First-principles data

| compound | system | theory | remark | activation barrier (from the adsorbed state) [eV] | transition-state energy (relative to the separated reactants) [eV] | reverse barrier (from the adsorbed products) [eV] | overall barrier (largest rise from any state to a later one, desorption included) [eV] |
|---|---|---|---|---|---|---|---|
| α-cristobalite SiO2(101) surface with 4.9 single silanol groups/nm² | reaction O-SiH2I* + OH → O-SiHI* + H2O (hydrogen abstraction by a radical; following O-H* + SiH2I2 → O-SiH2I* + HI; the grafted Si is bonded to one O of the surface), 1.63 nm² cell | HSE06-D3(BJ)//r²SCAN+rVV10 with a ωB97M-V cluster correction | not checked against measurements; a lower path may exist; depends by tenths of an eV on whether the radical is hydrogen-bonded; depends on whether the radical takes a hydrogen bond; the saddle may be that of another motion | 0.18 | -0.15 | 1.58 | 0.50 |